Computed values

CaCuO2 (#141), transition: Néel
functional: r²SCAN+U fit to orders
Weiss constant from a fit to ordered spin states: -111 K

GdIBr (#160)
functional: r²SCAN+rVV10 fit to orders
Weiss constant from a fit to ordered spin states: 718 K
Curie temperature TC in the mean-field approximation (energy-mapping method): 718 K
magnon stiffness by total-energy mapping analysis: 33 meV Å²

FeGeO3(OH) (#9), transition: Néel
functional: r²SCAN fit to orders
Weiss constant from a fit to ordered spin states: -659 K

V2O3 (vanadium(III) oxide) (#73), transition: Néel
functional: r²SCAN+U fit to orders
Weiss constant from a fit to ordered spin states: 24 K
measured: V2O3 (R-3c): Curie-Weiss temperature = -600 K (fit above the metal-insulator transition)

Li2Mn(CO3)2(O2) (#2), transition: Néel
functional: r²SCAN+U fit to orders
Weiss constant from a fit to ordered spin states: -53 K

Fe3Ga5O12 (#164), transition: Néel
functional: r²SCAN fit to orders
Weiss constant from a fit to ordered spin states: -1602 K

Fe2AlO4 (#74), transition: Néel
functional: r²SCAN+U fit to orders
Weiss constant from a fit to ordered spin states: 138 K

Fe2Mo2O9 (Cmc21), transition: Néel
functional: r²SCAN+U fit to orders
Weiss constant from a fit to ordered spin states: -1009 K